First-principles data

H-terminated Si(001)-(2×1) under −3.0% biaxial strain, reaction H* + H* → H2(g) (recombinative desorption) at the two atoms of one dimer (Si-H and Si-H), 2.22 nm² cell | r2SCAN+rVV10 (remark: this method missed its lab check on barriers) | activation energy: 2.68 eV | Ea,rev (from adsorbed products): 0.54 eV
a-SiO2 (4.1 OH/nm²), reaction C4H12NSi* + H2 → C4H13NSi + H* at a full inhibitor layer of bis(dimethylamino)dimethylsilane (bound by SiMe2(NMe2)2 + H* → SiC4H12N* + C2H7N; 2.1 per nm²), 1.45 nm² cell | r2SCAN+rVV10 (remark: this method missed its lab check on layers' densities and losses; one patch of a glass that a learned potential made; the slab has a lower form) | surface reaction barrier starting from the adsorbed state: 2.57 eV | transition-state level, with the zero of energy at the separated reactants: 2.50 eV | reaction energy from the separated reactants to the adsorbed products: 1.02 eV | ΔE_rxn (separated reactants → separated products): 1.69 eV | energy cost of desorbing the volatile by-product: 0.67 eV